* Sb-doped 4H-SiC (P6₃mc, 1.0×10²¹ cm⁻³, 2.08% of C sites substituted), periodic array of neutral dopants, site beside 4 Si (hexagonal), at the undoped r2SCAN lattice, a competing form, moved to the site beside 4 Si (quasi-cubic), site symmetry 3m: r2SCAN meta-GGA (remark: not checked against measurements) E − E(preferred form, site symmetry 3m) 0.07 eV, average Sb nearest-neighbor distance 2.319 angstrom, minimum nearest-neighbor bond length d_min of Sb 2.318 angstrom, maximum nearest-neighbor (NN) distance d_max of Sb 2.320 angstrom, off-site displacement of the antimony atom 0.04 angstrom
* SiC (polytype 4H, P63mc) with 7.6×10²⁰ cm⁻³ of Sn impurities at 1.56% occupancy of the Si sublattice, periodic array of neutral dopants, site beside 4 C (hexagonal), at the undoped r2SCAN lattice, a competing form, moved to the site beside 4 C (quasi-cubic), site symmetry 3m: r2SCAN meta-GGA (remark: not checked against measurements) E − E(preferred form, site symmetry 3m) 0.04 eV, average Sn nearest-neighbor distance 2.085 angstrom, minimum nearest-neighbor bond length d_min of Sn 2.084 angstrom, maximum nearest-neighbor (NN) distance d_max of Sn 2.087 angstrom, off-site displacement of the tin atom 0.01 angstrom
* SiC (polytype 4H, P63mc) with 7.6×10²⁰ cm⁻³ of Bi impurities at 1.56% occupancy of the Si sublattice, periodic array of neutral dopants, site beside 4 C (quasi-cubic), at the undoped r2SCAN lattice, a competing form, moved to the site beside 4 C (hexagonal), site symmetry 3m: r2SCAN meta-GGA (remark: not checked against measurements) E − E(preferred form, site symmetry 3m) 0.12 eV, average Bi nearest-neighbor distance 2.150 angstrom, minimum nearest-neighbor bond length d_min of Bi 2.148 angstrom, maximum nearest-neighbor (NN) distance d_max of Bi 2.154 angstrom, off-site displacement of the bismuth atom 0.01 angstrom
* Ge-site-doped SiGe (F-43m) with 8.7×10²⁰ N atoms per cm³ (3.7% of that sublattice), ordered alloy, periodic array of neutral dopants, at the undoped r2SCAN lattice, a competing form, site symmetry -43m: r2SCAN meta-GGA (remark: not checked against measurements) E − E(preferred form, site symmetry 3m) 0.22 eV, average N nearest-neighbor distance 2.070 angstrom, off-site displacement of the nitrogen atom 0.00 angstrom
* SiC (polytype 4H, P63mc) with 7.6×10²⁰ cm⁻³ of As impurities at 1.56% occupancy of the C sublattice, periodic array of neutral dopants, site beside 4 Si (hexagonal), at the undoped r2SCAN lattice, a competing form, moved to the site beside 4 Si (quasi-cubic), site symmetry 3m: r2SCAN meta-GGA (remark: not checked against measurements) E − E(preferred form, site symmetry 3m) 0.02 eV, average As nearest-neighbor distance 2.199 angstrom, minimum nearest-neighbor bond length d_min of As 2.199 angstrom, maximum nearest-neighbor (NN) distance d_max of As 2.200 angstrom, off-site displacement of the arsenic atom 0.02 angstrom
* As-doped 4H-SiC (P6₃mc, 3.0×10²¹ cm⁻³, 6.25% of Si sites substituted), periodic array of neutral dopants, site beside 4 C (quasi-cubic), at the undoped r2SCAN lattice, a competing form, moved to the site beside 4 C (hexagonal), site symmetry 3m: r2SCAN meta-GGA (remark: not checked against measurements) E − E(preferred form, site symmetry 3m) 0.10 eV, average As nearest-neighbor distance 1.935 angstrom, minimum nearest-neighbor bond length d_min of As 1.934 angstrom, maximum nearest-neighbor (NN) distance d_max of As 1.940 angstrom, off-site displacement of the arsenic atom 0.01 angstrom
* Sn-doped 4H-SiC (P6₃mc, 3.0×10²¹ cm⁻³, 6.25% of C sites substituted), periodic array of neutral dopants, site beside 4 Si (hexagonal), at the undoped r2SCAN lattice, a competing form, moved to the site beside 4 Si (quasi-cubic), site symmetry 3m: r2SCAN meta-GGA (remark: not checked against measurements) E − E(preferred form, site symmetry 3m) 0.16 eV, average Sn nearest-neighbor distance 2.333 angstrom, minimum nearest-neighbor bond length d_min of Sn 2.289 angstrom, maximum nearest-neighbor (NN) distance d_max of Sn 2.347 angstrom, off-site displacement of the tin atom 0.01 angstrom